Q: What does N12-SX give for PbZrO₃ (R-3, #148)?
A: The calculated Eg^dir is 4.882 eV.

Q: What does SCAN+rVV10 give for Al₆GaP₄As₃ (R3m, #160) (under biaxial strain of -0.8% in the (0001) plane)?
A: The calculated Eg^dir is 2.079 eV.

Q: What does SCAN0 give for Ga₂SiSe (I-42d, #122) ([100], [001] shear strain component = +1.5%)?
A: The calculated Eg^dir is 2.612 eV and the median of the optical transition energies is 5.253 eV.

Q: What does DFT-LDA give for Ga₂Te₂ClBr (Cm, #8) (at the lattice parameters of Al₂Te₂ClBr)?
A: The calculated Eg^dir is 1.316 eV.

Task: estimate the r2SCAN+rVV10 result for Cr2Ga2SeS5 (Cm) (spins alternating (001) planes).
Answer: calculated Eg^dir 1.704 eV

Q: What does HSE give for GeMgSe₂ (Cmc2₁, #36)?
A: The calculated Eg^dir is 0.697 eV.

Q: What does revPBE0 give for Mg₈SSe₇ (P3m1, #156) (under biaxial strain of -4.5% in the (0001) plane)?
A: The calculated Eg^dir is 4.399 eV.

Task: estimate the PBE0 result for pyrochlore La₂Sn₂O₇ (-3% [001] uniaxial strain, lateral dimensions fixed).
Answer: calculated Eg^dir 5.314 eV
Measurements on unstrained La2Sn2O7 (pyrochlore, Fd-3m) find a band gap of 4.3 eV.